Relaxed structures from a DFT study of interstitial H at the Te core of the 30° Shockley partial in CdTe (F-43m)

They can include metastable forms and reference structures, such as a clean host or a free molecule. Learned potentials proposed many of the starting structures, and made any amorphous part.

The defect in the dipole's cell (Cd288HTe288, charge +3), relaxed in r2SCAN:
577
Lattice="24.8616 -22.7179 1.0841 23.4425 22.7179 -1.3517 0 0 18.5481" pbc="T T T"
Te 14.402 10.838 -0.659
Cd 33.161 11.803 -0.674
Te 30.5 10.853 -0.554
Te 19.797 7.051 -0.482
Te 27.873 7.067 -0.454
Cd 30.532 8.025 -0.531
Te 22.466 10.836 -0.484
Cd 17.089 11.777 -0.546
Cd 25.143 11.785 -0.488
Te 17.12 14.633 -0.546
Te 25.157 14.627 -0.462
Cd 19.812 15.564 -0.469
Cd 27.829 15.581 -0.511
Cd 27.948 4.237 -0.358
Cd 22.481 7.993 -0.445
Te 19.882 18.414 -0.385
Te 27.877 18.423 -0.42
Cd 22.572 19.378 -0.366
Cd 25.495 0.457 -0.151
Te 30.856 -0.515 -0.138
Cd 33.471 0.505 -0.14
Cd 31.091 -3.353 0.103
Te 33.912 -8.039 0.245
Te 36.617 -4.201 0.202
Cd 36.593 -7.082 0.326
Cd 14.99 -3.355 0.293
Cd 12.402 -7.256 0.552
Te 12.389 -4.441 0.598
Cd 39.328 -3.377 0.61
Te 9.707 -8.092 0.727
Cd 7.102 -3.337 0.846
Te 39.599 -0.502 0.917
Te 47.617 -0.497 0.871
Cd 44.96 0.471 0.926
Te 7.248 -0.491 1.007
Cd 4.593 0.51 1.083
Te 4.904 3.326 1.344
Cd 39.957 4.367 1.324
Cd 7.615 4.25 1.396
Te 39.931 7.171 1.403
Te 7.673 7.09 1.472
Cd 37.23 0.75 1.567
Te 37.255 3.506 1.638
Cd 10.384 7.975 1.606
Cd 34.533 8.092 1.625
Te 34.527 10.907 1.636
Cd 13.063 11.809 1.647
Te 13.134 3.211 1.685
Cd 15.806 4.222 1.837
Te 15.765 7.063 1.751
Te 31.892 7.094 1.785
Cd 18.454 8 1.832
Te 18.441 10.846 1.779
Te 26.482 10.839 1.829
Cd 21.126 11.782 1.832
Cd 29.151 11.78 1.771
Te 21.149 14.629 1.85
Te 29.138 14.615 1.805
Te 21.241 3.29 1.936
Cd 31.929 4.273 1.869
Te 23.843 7.06 1.877
Cd 26.516 8.003 1.862
Cd 23.83 15.578 1.86
Te 23.894 18.423 1.947
Cd 26.568 19.393 1.909
Te 29.298 3.279 1.967
Cd 23.922 4.225 1.97
Te 18.752 -0.49 2.113
Cd 21.435 0.462 2.122
Te 26.845 -0.501 2.176
Te 34.859 -0.504 2.19
Cd 13.628 0.451 2.217
Cd 29.501 0.454 2.167
Cd 24.411 -18.444 2.449
Te 24.365 -4.262 2.361
Te 32.487 -4.266 2.436
Cd 19.001 -3.313 2.4
Cd 27.042 -3.334 2.361
Te 21.73 -19.418 2.515
Te 24.477 -15.61 2.53
Cd 27.159 -14.659 2.511
Te 27.177 -11.819 2.523
Cd 29.861 -10.885 2.548
Te 21.776 -8.031 2.523
Te 29.847 -8.039 2.491
Cd 24.453 -7.098 2.472
Cd 35.178 -3.369 2.484
Cd 19.174 -14.622 2.618
Te 35.251 -11.882 2.642
Cd 21.822 -10.864 2.56
Cd 16.415 -7.136 2.647
Cd 32.534 -7.125 2.551
Te 16.355 -4.303 2.575
Te 19.142 -11.799 2.653
Te 37.941 -8.043 2.657
Cd 13.775 -10.928 2.829
Te 13.761 -8.107 2.869
Cd 40.639 -7.144 2.853
Te 40.698 -4.281 2.927
Cd 11.05 -3.576 2.914
Cd 43.412 -3.361 3.019
Te 11.057 -0.689 2.978
Cd 8.364 -7.179 3.058
Te 8.357 -4.345 3.159
Te 43.607 -0.513 3.231
Cd 40.99 0.513 3.241
Te 3.313 -0.483 3.414
Cd 8.459 0.536 3.352
Cd 0.646 0.481 3.467
Te 41.194 3.316 3.627
Te 8.983 3.298 3.721
Cd 38.591 8.093 3.737
Te 35.903 7.198 3.935
Cd 11.737 4.156 3.952
Cd 35.857 4.401 3.971
Te 11.718 7.015 3.951
Te 14.403 10.854 3.981
Cd 33.17 11.816 3.964
Cd 14.398 7.997 4.057
Cd 30.535 8.029 4.106
Te 30.508 10.858 4.083
Cd 17.092 11.785 4.092
Te 17.121 14.64 4.091
Cd 27.832 15.59 4.132
Te 17.222 3.301 4.172
Te 33.282 3.312 4.195
Te 19.823 7.081 4.16
Te 27.876 7.068 4.181
Cd 22.506 8.013 4.194
Te 22.476 10.852 4.153
Cd 25.153 11.795 4.151
Te 25.16 14.636 4.177
Cd 19.814 15.567 4.169
Te 27.877 18.432 4.223
Te 25.286 3.285 4.298
Cd 19.905 4.246 4.252
Cd 27.947 4.237 4.277
Te 19.881 18.416 4.252
Cd 22.572 19.377 4.274
Te 22.805 -0.484 4.453
Te 30.858 -0.513 4.499
Cd 17.542 0.491 4.478
Cd 25.477 0.457 4.472
Cd 33.474 0.507 4.498
H 11.316 -0.653 4.642
Te 14.904 -0.526 4.565
Cd 28.42 -18.442 4.749
Te 20.341 -4.256 4.723
Te 28.41 -4.267 4.691
Cd 31.092 -3.35 4.738
Cd 23.012 -3.313 4.669
Te 25.734 -19.406 4.761
Cd 20.436 -18.435 4.841
Te 28.499 -15.605 4.827
Cd 25.833 -10.876 4.84
Te 25.803 -8.037 4.793
Cd 20.43 -7.091 4.84
Cd 28.483 -7.109 4.801
Te 36.617 -4.202 4.838
Te 20.474 -15.606 4.928
Cd 23.153 -14.651 4.852
Cd 31.189 -14.668 4.867
Te 23.153 -11.817 4.875
Te 31.217 -11.823 4.868
Cd 33.912 -10.906 4.947
Te 33.913 -8.044 4.877
Cd 15.016 -3.358 4.884
Cd 17.802 -10.873 4.982
Te 17.762 -8.044 4.966
Cd 36.593 -7.083 4.959
Te 15.125 -11.807 5.147
Cd 12.413 -7.198 5.193
Te 12.396 -4.372 5.242
Cd 39.329 -3.377 5.246
Te 9.724 -8.077 5.363
Cd 7.102 -3.323 5.501
Te 47.609 -0.497 5.506
Te 39.602 -0.502 5.556
Cd 44.954 0.473 5.559
Te 7.29 -0.483 5.707
Cd 4.62 0.498 5.75
Te 4.906 3.323 5.979
Cd 7.609 4.265 6.024
Cd 39.958 4.366 5.962
Te 39.936 7.17 6.041
Te 7.669 7.104 6.107
Cd 37.234 0.751 6.208
Te 13.158 3.302 6.329
Te 37.256 3.507 6.277
Cd 10.376 7.997 6.257
Cd 34.536 8.105 6.263
Te 34.531 10.921 6.276
Cd 13.064 11.824 6.287
Te 15.779 7.088 6.391
Te 31.895 7.102 6.423
Te 18.448 10.862 6.418
Cd 29.163 11.794 6.407
Te 29.151 14.628 6.442
Cd 15.858 4.248 6.472
Cd 31.93 4.279 6.506
Te 23.861 7.076 6.518
Cd 18.468 8.019 6.471
Cd 26.533 8.016 6.501
Te 26.494 10.851 6.467
Cd 21.135 11.791 6.471
Te 21.153 14.636 6.489
Cd 23.834 15.583 6.501
Te 21.274 3.304 6.584
Te 29.299 3.283 6.603
Cd 23.948 4.242 6.613
Te 23.893 18.426 6.587
Cd 26.567 19.396 6.555
Te 18.854 -0.48 6.807
Te 26.837 -0.495 6.803
Te 34.861 -0.502 6.828
Cd 13.535 0.54 6.774
Cd 21.516 0.48 6.786
Cd 29.496 0.457 6.799
Te 24.365 -4.257 6.993
Cd 19.012 -3.311 7.044
Cd 27.042 -3.327 6.997
Cd 24.409 -18.443 7.083
Cd 27.158 -14.654 7.143
Te 29.848 -8.035 7.126
Cd 24.455 -7.094 7.108
Te 32.487 -4.262 7.071
Cd 35.179 -3.367 7.119
Te 21.728 -19.417 7.151
Te 24.477 -15.608 7.164
Te 27.178 -11.815 7.158
Cd 21.826 -10.861 7.197
Cd 29.862 -10.881 7.178
Te 21.778 -8.027 7.157
Cd 32.534 -7.12 7.181
Te 16.356 -4.282 7.201
Cd 19.179 -14.624 7.258
Te 35.25 -11.862 7.28
Te 19.148 -11.801 7.293
Te 37.943 -8.031 7.295
Cd 16.414 -7.115 7.286
Cd 13.769 -10.88 7.473
Te 13.748 -8.055 7.524
Cd 40.643 -7.138 7.491
Te 11.075 -0.639 7.465
Te 40.701 -4.275 7.565
Cd 11.048 -3.432 7.564
Cd 8.377 -7.163 7.693
Cd 43.416 -3.357 7.658
Te 8.384 -4.33 7.796
Te 43.616 -0.51 7.873
Cd 40.997 0.512 7.879
Te 3.292 -0.48 8.054
Cd 0.63 0.486 8.101
Cd 8.607 0.569 8.068
Te 41.198 3.315 8.263
Te 8.987 3.352 8.358
Cd 38.59 8.1 8.369
Cd 11.742 4.175 8.621
Cd 35.856 4.405 8.608
Te 11.722 7.038 8.59
Te 35.903 7.203 8.572
Te 14.408 10.87 8.618
Cd 33.177 11.836 8.605
Cd 14.402 8.014 8.696
Cd 30.543 8.043 8.745
Te 30.516 10.872 8.722
Cd 17.098 11.796 8.731
Te 17.126 14.65 8.73
Te 17.23 3.307 8.815
Te 33.282 3.315 8.832
Te 19.83 7.085 8.796
Te 27.885 7.079 8.822
Cd 22.512 8.018 8.833
Te 22.482 10.858 8.791
Cd 25.16 11.801 8.789
Te 25.169 14.641 8.815
Cd 19.819 15.574 8.809
Cd 27.841 15.597 8.771
Te 25.302 3.293 8.941
Cd 19.916 4.247 8.891
Cd 27.96 4.249 8.917
Te 19.887 18.423 8.892
Te 27.891 18.438 8.86
Cd 22.578 19.384 8.916
Te 14.863 -0.524 9.097
Te 22.847 -0.482 9.116
Te 30.854 -0.511 9.134
Cd 17.516 0.493 9.106
Cd 25.511 0.466 9.121
Cd 33.469 0.509 9.133
Te 28.41 -4.265 9.327
Cd 23.022 -3.314 9.309
Te 25.729 -19.402 9.396
Cd 28.415 -18.437 9.378
Te 25.804 -8.035 9.43
Cd 28.486 -7.109 9.439
Te 20.352 -4.256 9.364
Cd 31.092 -3.349 9.375
Cd 20.44 -18.435 9.48
Te 28.494 -15.6 9.459
Cd 23.159 -14.651 9.491
Cd 31.179 -14.652 9.497
Te 23.158 -11.815 9.512
Te 31.214 -11.809 9.502
Cd 25.838 -10.875 9.479
Te 33.912 -8.025 9.513
Cd 20.435 -7.091 9.478
Te 36.618 -4.196 9.475
Cd 15.002 -3.345 9.511
Te 20.479 -15.606 9.568
Cd 17.805 -10.867 9.617
Cd 33.905 -10.882 9.579
Te 17.766 -8.039 9.598
Cd 36.596 -7.076 9.598
Te 15.127 -11.8 9.773
Cd 12.393 -7.105 9.845
Te 12.358 -4.273 9.916
Cd 39.33 -3.375 9.883
Te 9.729 -8.056 10.004
Cd 7.118 -3.317 10.134
Te 39.599 -0.5 10.19
Te 47.625 -0.492 10.157
Cd 44.967 0.472 10.203
Te 7.267 -0.471 10.317
Cd 4.612 0.51 10.375
Te 4.893 3.335 10.611
Cd 39.959 4.366 10.596
Cd 7.586 4.297 10.652
Te 7.659 7.133 10.739
Te 39.937 7.17 10.67
Cd 37.229 0.752 10.839
Te 37.257 3.508 10.911
Cd 10.358 8.041 10.87
Cd 34.538 8.11 10.9
Te 34.532 10.926 10.914
Cd 13.069 11.829 10.927
Te 13.151 3.265 10.962
Te 15.779 7.091 11.024
Cd 29.171 11.814 11.045
Cd 15.823 4.25 11.094
Cd 31.932 4.283 11.145
Te 31.898 7.106 11.061
Cd 18.468 8.019 11.104
Cd 26.535 8.025 11.139
Te 18.451 10.865 11.054
Te 26.503 10.861 11.106
Cd 21.137 11.795 11.107
Te 21.16 14.641 11.126
Te 29.174 14.651 11.08
Cd 23.841 15.589 11.138
Te 21.275 3.306 11.225
Te 29.303 3.286 11.244
Te 23.863 7.08 11.157
Te 23.908 18.432 11.225
Cd 26.584 19.406 11.192
Cd 23.95 4.245 11.251
Te 18.835 -0.477 11.437
Cd 13.592 0.462 11.376
Cd 21.501 0.479 11.416
Cd 29.505 0.46 11.442
Te 26.848 -0.495 11.455
Te 34.858 -0.501 11.462
Te 24.368 -4.257 11.637
Cd 27.045 -3.329 11.637
Cd 24.414 -18.443 11.725
Cd 24.457 -7.094 11.746
Te 32.487 -4.263 11.709
Cd 19.004 -3.308 11.673
Te 21.733 -19.417 11.79
Te 24.482 -15.608 11.804
Cd 27.165 -14.658 11.787
Te 27.182 -11.818 11.797
Cd 21.828 -10.861 11.833
Cd 29.866 -10.883 11.822
Te 21.78 -8.028 11.796
Te 29.849 -8.036 11.765
Cd 32.536 -7.122 11.826
Te 16.349 -4.275 11.826
Cd 35.178 -3.367 11.757
Cd 19.18 -14.62 11.893
Te 19.149 -11.797 11.929
Te 35.245 -11.827 11.912
Te 37.945 -8.025 11.934
Cd 16.419 -7.105 11.917
Cd 13.769 -10.875 12.095
Te 13.752 -8.05 12.134
Cd 40.644 -7.135 12.131
Te 40.701 -4.273 12.202
Cd 8.397 -7.111 12.331
Cd 43.414 -3.356 12.295
Cd 11.08 -3.282 12.287
Te 8.429 -4.276 12.432
Te 11.16 -0.467 12.524
Te 43.608 -0.509 12.506
Cd 40.991 0.514 12.514
Cd 8.552 0.587 12.627
Te 3.339 -0.472 12.714
Cd 0.669 0.481 12.751
Te 41.197 3.317 12.899
Te 8.957 3.373 12.971
Cd 38.593 8.095 12.999
Cd 11.702 4.256 13.196
Cd 35.858 4.403 13.243
Te 11.705 7.095 13.2
Te 35.906 7.2 13.206
Cd 33.173 11.839 13.241
Cd 14.404 8.008 13.333
Te 14.409 10.865 13.257
Te 17.228 3.316 13.431
Te 19.824 7.092 13.435
Cd 30.539 8.042 13.382
Te 22.481 10.86 13.429
Te 30.513 10.872 13.359
Cd 17.098 11.79 13.37
Cd 25.159 11.804 13.425
Te 17.125 14.644 13.367
Cd 19.817 15.569 13.445
Cd 27.847 15.603 13.406
Te 33.284 3.313 13.468
Cd 19.91 4.259 13.526
Te 27.881 7.076 13.459
Cd 22.508 8.021 13.47
Te 25.174 14.645 13.451
Te 19.884 18.418 13.527
Te 27.907 18.445 13.498
Cd 22.574 19.379 13.547
Te 25.294 3.289 13.582
Cd 27.953 4.245 13.556
Te 14.929 -0.497 13.769
Te 22.821 -0.482 13.759
Te 30.86 -0.513 13.775
Cd 17.555 0.517 13.763
Cd 25.49 0.461 13.76
Cd 33.474 0.508 13.772
Cd 23.011 -3.313 13.946
Te 25.736 -19.403 14.037
Cd 28.423 -18.441 14.024
Te 20.339 -4.255 14
Te 28.412 -4.267 13.965
Cd 31.094 -3.351 14.014
Cd 20.439 -18.435 14.116
Te 28.502 -15.603 14.105
Cd 23.158 -14.651 14.127
Te 23.157 -11.816 14.149
Te 31.217 -11.815 14.149
Cd 25.838 -10.877 14.115
Te 25.805 -8.037 14.068
Cd 20.431 -7.09 14.112
Cd 28.486 -7.111 14.077
Te 36.618 -4.197 14.113
Cd 15.027 -3.299 14.149
Te 20.478 -15.606 14.203
Cd 31.19 -14.66 14.155
Cd 33.91 -10.895 14.236
Te 17.759 -8.033 14.234
Te 33.913 -8.034 14.157
Cd 36.594 -7.077 14.237
Cd 17.803 -10.862 14.252
Te 15.128 -11.806 14.394
Cd 12.409 -7.151 14.472
Te 12.411 -4.325 14.537
Cd 39.329 -3.375 14.522
Te 9.729 -8.053 14.638
Cd 7.133 -3.302 14.765
Te 39.603 -0.5 14.829
Te 47.608 -0.495 14.778
Cd 44.954 0.475 14.833
Te 7.364 -0.465 14.985
Cd 12.496 0.39 14.955
Cd 4.685 0.496 15.045
Cd 39.959 4.366 15.233
Te 4.908 3.326 15.257
Cd 7.607 4.268 15.303
Te 39.935 7.169 15.306
Te 7.673 7.106 15.394
Cd 37.233 0.751 15.479
Te 13.029 3.188 15.483
Te 37.257 3.506 15.548
Cd 10.381 7.992 15.548
Cd 34.534 8.099 15.534
Te 34.53 10.914 15.545
Cd 13.064 11.819 15.565
Cd 15.741 4.135 15.696
Te 15.737 7.004 15.655
Te 31.894 7.098 15.695
Cd 18.418 7.973 15.741
Te 18.432 10.826 15.691
Te 26.497 10.855 15.742
Cd 21.116 11.772 15.745
Cd 29.166 11.809 15.681
Te 29.173 14.646 15.715
Cd 31.93 4.276 15.78
Te 23.854 7.072 15.793
Cd 26.526 8.018 15.775
Te 21.147 14.62 15.762
Cd 23.827 15.574 15.771
Cd 26.567 19.388 15.82
Te 21.256 3.297 15.862
Te 29.3 3.28 15.879
Cd 23.933 4.237 15.89
Te 23.893 18.419 15.858
Te 18.818 -0.495 16.098
Te 26.842 -0.499 16.088
Te 34.861 -0.503 16.102
Cd 21.485 0.473 16.074
Cd 29.5 0.455 16.077
Te 24.365 -4.262 16.269
Te 32.488 -4.264 16.348
Cd 18.991 -3.331 16.317
Cd 27.042 -3.332 16.272
Te 21.731 -19.416 16.427
Cd 24.413 -18.443 16.36
Te 24.479 -15.608 16.441
Cd 27.161 -14.657 16.422
Te 27.179 -11.817 16.436
Te 21.775 -8.029 16.431
Te 29.848 -8.038 16.404
Cd 24.454 -7.099 16.382
Cd 35.179 -3.368 16.395
Cd 19.178 -14.622 16.528
Cd 21.825 -10.862 16.469
Cd 29.863 -10.884 16.462
Cd 32.534 -7.123 16.464
Te 16.331 -4.268 16.487
Te 35.249 -11.865 16.564
Te 19.145 -11.799 16.562
Te 37.942 -8.034 16.571
Cd 16.415 -7.095 16.556
Cd 13.776 -10.913 16.726
Te 13.764 -8.092 16.761
Cd 40.641 -7.14 16.767
Te 40.7 -4.277 16.839
Cd 11.11 -3.356 16.866
Cd 43.414 -3.357 16.931
Cd 8.399 -7.117 16.968
Te 8.437 -4.28 17.067
Te 43.612 -0.51 17.144
Cd 40.994 0.514 17.154
Te 11.404 -0.585 17.325
Te 3.292 -0.486 17.313
Cd 8.708 0.486 17.327
Cd 0.632 0.487 17.368
Te 41.195 3.318 17.538
Te 8.975 3.294 17.626
Cd 38.592 8.086 17.639
Cd 11.727 4.088 17.83
Te 35.902 7.196 17.843
Cd 35.856 4.399 17.88
Te 11.725 6.968 17.859
Cd 14.393 7.979 17.959
Te 17.149 3.273 18.066
Te 33.281 3.31 18.105
Te 25.289 3.283 18.215
Cd 19.85 4.209 18.154
Cd 17.359 0.457 18.328
Te 14.658 -0.593 18.393
Te 22.828 -0.492 18.394
Te 20.345 -4.263 18.639
Te 28.41 -4.269 18.602
Cd 23.015 -3.324 18.581
Te 25.734 -19.403 18.674
Cd 28.423 -18.441 18.658
Te 28.497 -15.604 18.739
Te 25.802 -8.038 18.705
Cd 28.483 -7.112 18.714
Cd 20.437 -18.435 18.754
Te 20.475 -15.605 18.84
Cd 23.155 -14.652 18.764
Cd 31.186 -14.665 18.789
Te 23.153 -11.817 18.786
Te 31.216 -11.82 18.785
Cd 25.834 -10.878 18.752
Cd 20.431 -7.097 18.753
Cd 17.8 -10.87 18.887
Cd 33.909 -10.899 18.869
Te 17.759 -8.041 18.867
Te 15.127 -11.815 19.039
